Simulation summary

harmonic transition-state theory on RPBE//rev-vdW-DF2 predicts that the reaction Ru(cyclo[CCHCHCHCHCH])(chd)* → Ru(chd)* + cyclo[CCHCHCHCHCH]* on Al/Ru-terminated RuAl(110) (chd: 1,3-cyclohexadiene) has a log10(k_rev/s⁻¹) at 300 °C, per site at unit coverages of 4.6.
rev-vdW-DF2 predicts that the CH2OH* → HCHO* + H* step on Al-terminated D0₂₃-ZrAl3(110) (remark: this method missed its lab check) has a forward activation barrier from the adsorbed reactant of 0.81 eV.
DFT-r2SCAN predicts that a vacancy on the Zn sublattice paired with a H interstitial defect in sphalerite (ZnS) (charge -1, C3v symmetry, local vibrational mode: the 3rd highest of 3, mostly of atoms other than the defect's H, 2-fold degenerate, in a phonon gap) (remark: its lab check passed, but had no case like this) has a mode frequency (harmonic) of 255 1/cm, a harmonic wavenumber for a supercell of 64 lattice sites with single-k-point sampling of 258 1/cm and a harmonic frequency with the defect's H replaced by D of 249 1/cm.
DFT-r2SCAN predicts that a C interstitial defect in cubic Ag [Fm-3m] (preferred site, C with 6 Ag nearest neighbors, CH4 as C source and H2 as by-product) (remark: this method missed its lab check on heats of solution) has a dissolution energy neglecting zero-point vibrations of 5.47 eV and a zero-point-corrected energy of solution ΔE_sol of 4.88 eV.
PBEsol on rescaled r2SCAN geometries gives an isolated 1.7 nm thick (110) slab of cubic Al2 Au1 [Fm-3m] (thickness of 8 atomic planes) a density of states at the Fermi level of 0.344 states/(eV atom).
PBE0-D3(BJ)/SMD//B3LYP-D4 gives silicon–silicon bond cleavage of SiH3–SiH3 by F⁻ in water, modelling silicon (1 M etchant, 6 more waters treated explicitly, associative channel) (remark: this method missed its lab check; no saddle was found, so a constrained structure stands in for it) a Gibbs free energy of TS2 (Si–Si bond cleavage) relative to the separated reactants at 25 °C of 93.3 kJ mol⁻¹ and a free-energy change at 25 °C on going from the isolated reactants to the third transition state (formation of the Si-O bond) of 93.0 kJ mol⁻¹.
transition-state theory on PBEsol gives a single Ni adatom on Rh(111) under 1.5% of biaxial compression (remark: not checked against measurements; functionals disagree on its spin) a Γ_hop per path in the easiest direction at 25 °C of 6.6e+09 s⁻¹, a Γ_hop per path in the easiest direction at 100 °C of 2.1e+10 s⁻¹ and a Γ_hop per path in the easiest direction at 250 °C of 8.3e+10 s⁻¹.
optB88-vdW//rev-vdW-DF2 predicts that Al(CH3)3 adsorbed on Al-terminated Al3Ti(110) precovered with 6.4 I per nm² (surface cell area 1.4 nm²) (remark: the same calculation in rev-vdW-DF2 missed its lab check on clean surfaces; the layer has a lower arrangement that the search missed) has an energy of adsorption (negative = exothermic) of -0.63 eV.